DFT results

## monoclinic HfO<sub>2</sub>(-111) hydroxylated to 2.3 bridged and 2.3 terminal OH groups/nm², Br atom (in Br3Hf; bonded to Hf, and to Hf of the surface; Br-Hf 2.66 Å, Br-surface Hf 2.87 Å) of the adsorbed product of the step O-H* + HfBr4 → O-HfBr3* + HBr, 0.76 nm⁻² coverage
r2SCAN ΔSCF on r2SCAN+rVV10 geometries results
remark: not checked against measurements; the product may have lower forms
Br 3d5/2 core-electron binding energy shift (ΔCEBE) relative to Br bound to Hf in an isolated HfBr<sub>4</sub> molecule: -2.09 eV
initial-state contribution to the Br 3d5/2 core-level shift relative to Br bonded to Hf in gas-phase HfBr<sub>4</sub>: -0.95 eV
final-state term of ΔBE(Br 3d5/2) vs. gas-phase HfBr<sub>4</sub> (reference Br bonded to Hf): -1.14 eV

## amorphous Al<sub>2</sub>O<sub>3</sub> surface at a coverage of 7.2 OH per nm², Br atom (bonded to Ti; accepting an H bond from O; one of 2 alike) of intact adsorbed TiBr4, 0.90 nm⁻² coverage
HSE06 ΔSCF on r2SCAN+rVV10 geometries results
remark: not checked against measurements; one small patch, and a learned potential made the glass; the surface is metastable, as it has a lower form; partly dissociated, with a bond stretched by over 18%; a bond of the surface opens
Br 3d5/2 core-electron binding energy shift (ΔCEBE) relative to Br bound to Ti in an isolated TiBr<sub>4</sub> molecule: -2.46 eV

## bare RuAl(110), Br atom (bonded to Ti, and to Ru of the surface; one of 4 alike) of intact adsorbed TiBr4, coverage 1.00 per nm²
r2SCAN ΔSCF on r2SCAN+rVV10 geometries results
remark: not checked against measurements; partly dissociated, with a bond stretched by over 18%; at best metastable, as a reacted form is lower
Br 3d5/2 core-electron binding energy shift (ΔCEBE) relative to Br bound to Ti in an isolated TiBr<sub>4</sub> molecule once the adsorbate-free substrate's work function is added: -2.45 eV
Br 3d5/2 CLS in the initial-state approximation, relative to Br bonded to Ti in gas-phase TiBr<sub>4</sub>, after addition of the adsorbate-free slab's work function: -0.25 eV
Br 3d5/2 core-level shift minus its initial-state part, both relative to Br bonded to Ti in gas-phase TiBr<sub>4</sub> and with the adsorbate-free surface work function added: -2.20 eV

## ruthenium (0001) bearing a complete H adlayer in the fcc positions, Br atom (bonded to Ru of the surface) of reacted Br2 (split into 2 × Br (on Ru)), 0.99 nm⁻² coverage
r2SCAN ΔSCF on r2SCAN+rVV10 geometries results
remark: not checked against measurements; other products may be lower
Br 3d5/2 XPS chemical shift referenced to Br bonded to Br in gas-phase Br<sub>2</sub>, with the work function of the surface without adsorbate added: -5.46 eV
Br 3d5/2 BE shift due to initial-state effects (reference: Br attached to one Br in an isolated Br<sub>2</sub> molecule, after addition of the work function of the surface without adsorbate): -2.08 eV
final-state contribution ΔE<sub>final</sub> to the Br 3d5/2 BE shift from Br bonded to a neighboring Br in gaseous Br<sub>2</sub> (vacuum-referenced by adding the adsorbate-free surface's work function): -3.38 eV

## dehydrated amorphous SiO<sub>2</sub> with strained, exposed Si sites and 1.4 free OH/nm², Br atom (bonded to Si of the surface; accepting an H bond from O) of reacted HfBr4 (split into Br3Hf (on O and Si) and Br (on Si)), 0.69 nm⁻² coverage
HSE06 ΔSCF on r2SCAN+rVV10 geometries results
remark: not checked against measurements; one small patch, and a learned potential made the glass; the surface is metastable, as it has a lower form; other products may be lower
Br 3d5/2 core-electron binding energy shift (ΔCEBE) relative to Br bound to Hf in an isolated HfBr<sub>4</sub> molecule: -0.29 eV

## clean Mo(110) surface, Br atom (bonded to 3 Mo of the surface) of reacted HBr (split into Br (on Mo) and H (on Mo)), 0.89 nm⁻² coverage
r2SCAN ΔSCF on r2SCAN+rVV10 geometries results
remark: not checked against measurements; other products may be lower
Br 3d5/2 core-electron binding energy shift (ΔCEBE) relative to Br bound to H in an isolated HBr molecule once the adsorbate-free substrate's work function is added: -3.03 eV
Br 3d5/2 CLS in the initial-state approximation, relative to Br bonded to H in gas-phase HBr, after addition of the adsorbate-free slab's work function: 0.93 eV
Br 3d5/2 core-level shift minus its initial-state part, both relative to Br bonded to H in gas-phase HBr and with the adsorbate-free surface work function added: -3.96 eV

## (100)-oriented Si<sub>0.5</sub>Ge<sub>0.5</sub> in the 2×1 dimer reconstruction with one chemisorbed H at every dimer atom, Br atom (bonded to Hf; one of 4 alike) of intact adsorbed HfBr4, 0.82 nm⁻² coverage
r2SCAN ΔSCF on r2SCAN+rVV10 geometries results
remark: not checked against measurements; one random arrangement of the alloy
Br 3d5/2 core-electron binding energy shift (ΔCEBE) relative to Br bound to Hf in an isolated HfBr<sub>4</sub> molecule: -1.79 eV
initial-state contribution to the Br 3d5/2 core-level shift relative to Br bonded to Hf in gas-phase HfBr<sub>4</sub>: -0.50 eV
final-state term of ΔBE(Br 3d5/2) vs. gas-phase HfBr<sub>4</sub> (reference Br bonded to Hf): -1.29 eV

## bare Si(100) p(2×2) surface with tilted dimers, Br atom (bonded to Si of the surface) of reacted HBr (split into Br (on Si) and H (on Si)), 0.85 nm⁻² coverage
PBEsol ΔSCF on r2SCAN+rVV10 geometries results
remark: not checked against measurements; other products may be lower
Br 3d5/2 core-electron binding energy shift (ΔCEBE) relative to Br bound to H in an isolated HBr molecule: -3.22 eV